Relaxed structures from a DFT study of SiH3CH3 adsorbed on Si-terminated tetragonal WSi2(112) precovered with 8.0 Cl per nm²

They can include metastable forms and reference structures, such as a clean host or a free molecule. Learned potentials proposed many of the starting structures, and made any amorphous part.

A slab (CCl10H6Si61W24), relaxed in rev-vdW-DF2 with the first 48 atoms held:
102
Lattice="12.8777 0 0 -3.2607 9.6582 0 0 0 27.5" pbc="T T F"
Si 3.079 3.092 6
Si 9.518 3.092 6
Si -0.154 6.311 6
Si 6.285 6.311 6
Si 3.051 9.531 6
Si 9.49 9.531 6
Si 5.51 2.3 6.67
Si 11.949 2.3 6.67
Si 2.276 5.519 6.67
Si 8.715 5.519 6.67
Si -0.957 8.739 6.67
Si 5.482 8.739 6.67
W 1.479 1.485 7.322
W 7.918 1.485 7.322
W 4.685 4.705 7.322
W 11.124 4.705 7.322
W 1.451 7.924 7.322
W 7.89 7.924 7.322
Si 3.887 0.671 7.973
Si 10.326 0.671 7.973
Si 0.654 3.89 7.973
Si 7.093 3.89 7.973
Si 3.86 7.109 7.973
Si 10.299 7.109 7.973
Si 3.085 3.098 8.643
Si 9.524 3.098 8.643
Si -0.148 6.317 8.643
Si 6.29 6.317 8.643
Si 3.057 9.537 8.643
Si 9.496 9.537 8.643
W 5.493 2.283 9.294
W 11.932 2.283 9.294
W 2.26 5.503 9.294
W 8.699 5.503 9.294
W -0.973 8.722 9.294
W 5.465 8.722 9.294
Si 1.462 1.468 9.946
Si 7.901 1.468 9.946
Si 4.668 4.688 9.946
Si 11.107 4.688 9.946
Si 1.435 7.907 9.946
Si 7.874 7.907 9.946
Si 3.893 0.676 10.616
Si 10.332 0.676 10.616
Si 0.66 3.896 10.616
Si 7.099 3.896 10.616
Si 3.866 7.115 10.616
Si 10.304 7.115 10.616
W 3.068 3.09 11.235
W 9.506 3.09 11.235
W 3.048 9.526 11.236
W 9.487 9.526 11.237
W -0.149 6.313 11.259
W 6.29 6.313 11.257
Si 2.277 5.512 11.872
Si 8.718 5.51 11.873
Si -0.953 8.762 11.882
Si 5.484 8.764 11.881
Si 5.505 2.287 12.007
Si 11.943 2.288 12.007
Si 1.446 1.477 12.81
Si 7.885 1.477 12.813
Si 4.669 4.676 12.774
Si 11.107 4.676 12.78
Si 1.438 7.901 12.791
Si 7.876 7.902 12.787
W 3.879 7.137 13.125
W 10.316 7.137 13.127
W 3.91 0.682 13.198
W 10.349 0.681 13.199
W 0.697 3.945 13.189
W 7.135 3.946 13.189
Si 3.077 3.088 13.818
Si 9.514 3.093 13.819
Si -0.205 6.287 13.838
Si 6.234 6.288 13.833
Si 3.067 9.494 13.834
Si 9.505 9.496 13.834
Si 2.399 5.549 14.474
Si 8.803 5.579 14.476
Si -0.881 8.739 14.508
Si 5.566 8.73 14.508
Cl -0.17 3.087 15.448
Si 4.65 1.438 15.461
Si 11.086 1.438 15.46
Cl 6.258 3.097 15.454
Cl 2.32 5.68 16.546
Cl 8.689 5.704 16.548
Cl -0.956 8.478 16.573
Cl 5.498 8.46 16.572
Cl 5.644 0.161 16.805
Cl 12.069 0.175 16.819
Cl 3.313 2.368 16.792
Cl 9.745 2.391 16.78
H -1.287 5.04 17.589
H -0.114 6.036 18.481
H 0.88 3.123 18.576
C -0.893 5.268 18.59
H -1.713 5.697 19.185
Si -0.202 3.726 19.411
H 11.609 2.698 19.597
H 0.373 4.059 20.748

A slab (CCl10H6Si61W24), relaxed in rev-vdW-DF2 with the first 48 atoms held:
102
Lattice="12.8777 0 0 -3.2607 9.6582 0 0 0 27.5" pbc="T T F"
Si 3.079 3.092 6
Si 9.518 3.092 6
Si -0.154 6.311 6
Si 6.285 6.311 6
Si 3.051 9.531 6
Si 9.49 9.531 6
Si 5.51 2.3 6.67
Si 11.949 2.3 6.67
Si 2.276 5.519 6.67
Si 8.715 5.519 6.67
Si -0.957 8.739 6.67
Si 5.482 8.739 6.67
W 1.479 1.485 7.322
W 7.918 1.485 7.322
W 4.685 4.705 7.322
W 11.124 4.705 7.322
W 1.451 7.924 7.322
W 7.89 7.924 7.322
Si 3.887 0.671 7.973
Si 10.326 0.671 7.973
Si 0.654 3.89 7.973
Si 7.093 3.89 7.973
Si 3.86 7.109 7.973
Si 10.299 7.109 7.973
Si 3.085 3.098 8.643
Si 9.524 3.098 8.643
Si -0.148 6.317 8.643
Si 6.29 6.317 8.643
Si 3.057 9.537 8.643
Si 9.496 9.537 8.643
W 5.493 2.283 9.294
W 11.932 2.283 9.294
W 2.26 5.503 9.294
W 8.699 5.503 9.294
W -0.973 8.722 9.294
W 5.465 8.722 9.294
Si 1.462 1.468 9.946
Si 7.901 1.468 9.946
Si 4.668 4.688 9.946
Si 11.107 4.688 9.946
Si 1.435 7.907 9.946
Si 7.874 7.907 9.946
Si 3.893 0.676 10.616
Si 10.332 0.676 10.616
Si 0.66 3.896 10.616
Si 7.099 3.896 10.616
Si 3.866 7.115 10.616
Si 10.304 7.115 10.616
W 3.068 3.09 11.235
W 9.506 3.09 11.236
W 3.048 9.526 11.236
W 9.487 9.526 11.236
W -0.149 6.313 11.259
W 6.29 6.313 11.257
Si 2.277 5.512 11.872
Si 8.717 5.511 11.873
Si -0.954 8.763 11.882
Si 5.485 8.764 11.881
Si 5.505 2.286 12.007
Si 11.944 2.287 12.007
Si 1.445 1.476 12.813
Si 7.884 1.476 12.815
Si 4.669 4.676 12.773
Si 11.108 4.676 12.777
Si 1.439 7.901 12.791
Si 7.876 7.902 12.789
W 3.88 7.138 13.124
W 10.317 7.137 13.127
W 3.91 0.682 13.199
W 10.349 0.682 13.199
W 0.697 3.945 13.189
W 7.135 3.946 13.189
Si 3.077 3.087 13.818
Si 9.515 3.091 13.819
Si -0.203 6.286 13.836
Si 6.234 6.287 13.833
Si 3.068 9.494 13.835
Si 9.506 9.494 13.835
Si 2.402 5.547 14.472
Si 8.817 5.566 14.477
Si -0.873 8.729 14.508
Si 5.57 8.726 14.508
Cl -0.175 3.093 15.448
Si 4.649 1.437 15.463
Si 11.09 1.434 15.461
Cl 6.256 3.098 15.455
Cl 2.326 5.683 16.543
Cl 8.706 5.699 16.547
Cl -0.943 8.464 16.573
Cl 5.5 8.454 16.572
Cl 5.647 0.163 16.805
Cl 12.081 0.159 16.805
Cl 3.31 2.364 16.795
Cl 9.753 2.369 16.796
H -0.581 5.404 17.6
H 10.987 4.648 18.534
H 0.487 2.698 18.575
C -0.899 5.115 18.613
H -0.997 6.033 19.211
Si 0.331 3.934 19.4
H 1.675 4.574 19.532
H -0.129 3.53 20.762

A slab (CCl10H6Si61W24), relaxed in rev-vdW-DF2 with the first 48 atoms held:
102
Lattice="12.8777 0 0 -3.2607 9.6582 0 0 0 27.5" pbc="T T F"
Si 3.079 3.092 6
Si 9.518 3.092 6
Si -0.154 6.311 6
Si 6.285 6.311 6
Si 3.051 9.531 6
Si 9.49 9.531 6
Si 5.51 2.3 6.67
Si 11.949 2.3 6.67
Si 2.276 5.519 6.67
Si 8.715 5.519 6.67
Si -0.957 8.739 6.67
Si 5.482 8.739 6.67
W 1.479 1.485 7.322
W 7.918 1.485 7.322
W 4.685 4.705 7.322
W 11.124 4.705 7.322
W 1.451 7.924 7.322
W 7.89 7.924 7.322
Si 3.887 0.671 7.973
Si 10.326 0.671 7.973
Si 0.654 3.89 7.973
Si 7.093 3.89 7.973
Si 3.86 7.109 7.973
Si 10.299 7.109 7.973
Si 3.085 3.098 8.643
Si 9.524 3.098 8.643
Si -0.148 6.317 8.643
Si 6.29 6.317 8.643
Si 3.057 9.537 8.643
Si 9.496 9.537 8.643
W 5.493 2.283 9.294
W 11.932 2.283 9.294
W 2.26 5.503 9.294
W 8.699 5.503 9.294
W -0.973 8.722 9.294
W 5.465 8.722 9.294
Si 1.462 1.468 9.946
Si 7.901 1.468 9.946
Si 4.668 4.688 9.946
Si 11.107 4.688 9.946
Si 1.435 7.907 9.946
Si 7.874 7.907 9.946
Si 3.893 0.676 10.616
Si 10.332 0.676 10.616
Si 0.66 3.896 10.616
Si 7.099 3.896 10.616
Si 3.866 7.115 10.616
Si 10.304 7.115 10.616
W 6.268 6.296 11.195
W 3.087 3.076 11.254
W 9.518 3.092 11.278
W -0.16 6.314 11.251
W 3.029 9.524 11.256
W 9.496 9.531 11.253
Si 5.505 2.28 11.883
Si 11.956 2.306 11.887
Si 2.251 5.536 11.909
Si -1.002 8.761 11.876
Si 8.704 5.514 12.003
Si 5.503 8.712 12.013
Si 11.136 4.746 12.702
Si 1.541 7.873 12.685
Si 1.469 1.452 12.77
Si 7.948 1.463 12.76
Si 4.687 4.673 12.779
Si 7.85 7.892 12.792
W 0.7 3.912 13.147
W 3.924 0.712 13.208
W 10.39 0.722 13.178
W 7.085 3.894 13.155
W 3.907 7.111 13.207
W 10.335 7.155 13.195
Si 3.08 3.036 13.811
Si 9.666 3.07 13.842
Si 6.353 6.31 13.794
Si 3.108 9.521 13.834
Si 9.491 9.472 13.833
Si -0.381 8.109 14.117
Si -0.651 2.191 14.498
Si 5.755 2.219 14.498
Si 2.601 5.342 14.529
Si -0.353 5.788 14.47
Si 8.312 4.545 15.151
Cl 9.304 6.479 15.423
Si 4.726 7.835 15.461
Cl 6.264 9.546 15.453
Cl -0.004 9.604 15.645
Cl -0.704 5.631 16.527
Cl 12.14 2.084 16.579
Cl 5.402 2.308 16.55
Cl 2.64 5.063 16.599
Cl 5.826 6.592 16.787
Cl 3.406 8.686 16.865
Cl 8.37 3.946 17.118
H -2.675 8.852 17.377
H 2.329 1.589 18.142
H -0.636 8.187 18.492
Si -1.886 8.992 18.643
C 1.795 1.132 18.988
H 0.888 1.725 19.172
H -2.693 8.409 19.756
H 2.438 1.209 19.877

A slab (Cl10Si60W24), relaxed in rev-vdW-DF2 with the first 48 atoms held:
94
Lattice="12.8777 0 0 -3.2607 9.6582 0 0 0 27.5" pbc="T T F"
Si 3.079 3.092 6
Si 9.518 3.092 6
Si -0.154 6.311 6
Si 6.285 6.311 6
Si 3.051 9.531 6
Si 9.49 9.531 6
Si 5.51 2.3 6.67
Si 11.949 2.3 6.67
Si 2.276 5.519 6.67
Si 8.715 5.519 6.67
Si -0.957 8.739 6.67
Si 5.482 8.739 6.67
W 1.479 1.485 7.322
W 7.918 1.485 7.322
W 4.685 4.705 7.322
W 11.124 4.705 7.322
W 1.451 7.924 7.322
W 7.89 7.924 7.322
Si 3.887 0.671 7.973
Si 10.326 0.671 7.973
Si 0.654 3.89 7.973
Si 7.093 3.89 7.973
Si 3.86 7.109 7.973
Si 10.299 7.109 7.973
Si 3.085 3.098 8.643
Si 9.524 3.098 8.643
Si -0.148 6.317 8.643
Si 6.29 6.317 8.643
Si 3.057 9.537 8.643
Si 9.496 9.537 8.643
W 5.493 2.283 9.294
W 11.932 2.283 9.294
W 2.26 5.503 9.294
W 8.699 5.503 9.294
W -0.973 8.722 9.294
W 5.465 8.722 9.294
Si 1.462 1.468 9.946
Si 7.901 1.468 9.946
Si 4.668 4.688 9.946
Si 11.107 4.688 9.946
Si 1.435 7.907 9.946
Si 7.874 7.907 9.946
Si 3.893 0.676 10.616
Si 10.332 0.676 10.616
Si 0.66 3.896 10.616
Si 7.099 3.896 10.616
Si 3.866 7.115 10.616
Si 10.304 7.115 10.616
W 3.068 3.09 11.236
W 9.507 3.09 11.235
W 3.048 9.526 11.236
W 9.487 9.525 11.236
W -0.149 6.313 11.258
W 6.29 6.313 11.257
Si 2.278 5.511 11.873
Si 8.716 5.511 11.873
Si -0.954 8.764 11.882
Si 5.485 8.764 11.881
Si 5.505 2.286 12.007
Si 11.944 2.286 12.007
Si 1.445 1.476 12.814
Si 7.885 1.476 12.814
Si 4.67 4.676 12.774
Si 11.108 4.676 12.774
Si 1.438 7.901 12.79
Si 7.877 7.901 12.789
W 3.878 7.137 13.126
W 10.318 7.137 13.126
W 3.911 0.682 13.199
W 10.35 0.681 13.199
W 0.696 3.946 13.189
W 7.135 3.946 13.189
Si 3.076 3.089 13.818
Si 9.515 3.089 13.817
Si -0.203 6.286 13.833
Si 6.236 6.286 13.834
Si 3.069 9.494 13.834
Si 9.507 9.493 13.834
Si 2.391 5.554 14.477
Si 8.829 5.556 14.476
Si -0.865 8.722 14.508
Si 5.572 8.724 14.508
Si 4.652 1.438 15.46
Si 11.091 1.439 15.46
Cl -0.182 3.099 15.455
Cl 6.258 3.099 15.454
Cl 2.288 5.687 16.547
Cl 8.732 5.686 16.547
Cl -0.934 8.451 16.573
Cl 5.504 8.453 16.573
Cl 5.65 0.167 16.806
Cl 12.09 0.167 16.805
Cl 3.314 2.369 16.793
Cl 9.752 2.368 16.794
